Calculated properties

cuprite Cu₂O, argon in an interstitial position by r²SCAN → distance from the Ar atom to its nearest neighbour, Cu (charge 0) 2.48 Å